MgNi₂O₃ (space group P3̄m1), (0001) biaxial strain, ε = -3% by DFT (PBEsol) (remark: doubtful: the gap is so narrow that the bands may be inverted) => directional harmonic mean hole mass ⟨1/mh*⟩⁻¹ 1.254 mₑ
B2 FeCo by PET-OMat-S (machine-learned potential) (remark: without LO-TO splitting) => highest phonon wavenumber at q = 0 (without LO–TO splitting) 240 cm-1
MnFeNi₆ (space group P4/mmm), under an applied pressure of 10 GPa by DFT (PBEsol) => net spin moment 1.16 μ_B/atom
FeCoNi (space group Imm2), +1% biaxial strain in the (001) plane by DFT (PBE) => volume 11.3 Å³ per atom
La₄FeCuO₈ (space group Cmmm) by DFT (PBEsol) => longest Fe–neighbour distance in the first coordination sphere 1.883 Å
Ca₆As₃Br₂Cl (space group P31m) by r2SCAN meta-GGA => ΔHf -1.83 eV atom⁻¹
In2AlSb3 (space group C2221) by DFT-LDA (remark: doubtful: the gap is so narrow that the bands may be crossed or inverted) => calculated Eg 0.09 eV
KAgAlF5 (space group Pmmm), +1.12% shear strain between [001] and [100] by r²SCANh => calculated Eg 4.79 eV
GaSBr, 2D form by PBE0@PBE => calculated lowest direct bandgap 3.173 eV
ordered Si₀.₅Sn₀.₅ (space group P6̄m2) by GW (G₀W₀@PBE) => calculated Eg 0.66 eV
Pb₃Sn₅ (space group C222) by SevenNet-l3i5 (machine-learned potential) (remark: without LO-TO splitting) => highest phonon wavenumber at q = 0 (without LO–TO splitting) 105 cm-1
V₃O₂F₄ (space group Pmn2₁) by PET-OMat-S (machine-learned potential) (remark: without LO-TO splitting) => highest phonon wavenumber at q = 0 (without LO–TO splitting) 684 cm-1